Computed values

monoclinic As$_{2}$Bi$_{4}$SSe$_{3}$ (Cm, no. 8); SevenNet-l3i5 (machine-learned potential); bulk modulus 19 GPa